r2SCAN+rVV10 run on bare monoclinic HfO2(001), surface Hf atom (bonded to 6 O, and to O of the adsorbate; 1.2 Å below the adsorbate-free surface's top heavy atom) beside intact adsorbed CoCp(CO)2, coverage 0.95 per nm² (remark: the surface is metastable, as it has a lower form; a bond of the surface opens) finished: smallest bonded Hf–O distance = 1.93 angstrom, d_max(Hf–O) = 2.72 angstrom, hafnium–oxygen bond distance to the adsorbate = 2.23 angstrom